When a single adatom of W on Ta(110) with one quarter of its top-layer sites taken by Zn is calculated with r2SCAN+rVV10 (remark: the added element's arrangement is assumed), the shortest interatomic distance to Ta at the top of the lowest hopping barrier is 2.38 Å, the transition-state height above the clean surface's topmost atom, for the lowest-barrier hop is 1.62 Å, the Bader charge at the saddle point of the lowest-barrier hop is -0.46 e and the adatom local spin magnetic moment, magnitude, by Hirshfeld analysis at the saddle of the minimum-barrier hop is 0.57 μ_B.